First-principles data

HSE06 predicts that triclinic LiBrCl4 in #2 has a calculated smallest direct gap of 3.26 eV and a calculated E_gap with SO coupling of 3.21 eV.
HSE06 gives MgGa2Te2Se2 in C2 a calculated smallest direct gap of 2.39 eV, a calculated E_gap with SO coupling of 2.21 eV and a calculated minimum direct band gap with spin-orbit coupling of 2.21 eV.
r²SCAN predicts that orthorhombic Cs2Al2O(OH)6 in #41 has a calculated smallest direct gap of 5.29 eV.
HSE06 gives beta-MoSi2 in #180 a calculated smallest direct gap of 1.11 eV and a calculated E_gap with SO coupling of 0.53 eV.
HSE06 gives rhombohedral ZnThN2 in #166 a calculated smallest direct gap of 3.14 eV, a calculated E_gap with SO coupling of 2.85 eV and a calculated minimum direct band gap with spin-orbit coupling of 2.89 eV.
r²SCAN predicts that Ra(IO3)2 in C2/c has a calculated smallest direct gap of 4.26 eV and a calculated E_gap with SO coupling of 4.14 eV.
HSE06 gives tetragonal SrAg2S2 in #141 a calculated smallest direct gap of 3.03 eV and a calculated E_gap with SO coupling of 2.99 eV.
HSE06 predicts that monoclinic ordered Mg0.75Zn0.25O in #8 has a calculated smallest direct gap of 4.32 eV and a calculated E_gap with SO coupling of 4.32 eV.